First-principles data

crystal; symmetry; theory; refractive index extrapolated to infinite wavelength; clamped-ion dielectric permittivity ε(∞); index of refraction n for 589 nm light; long-wavelength refractive-index anisotropy; birefringence at 589 nm; constringence
Ca2AcBiO6; R3; r2SCAN shifted to the HSE06 gap; 1.99; 3.95; 2.05; 0.038; 0.043; 19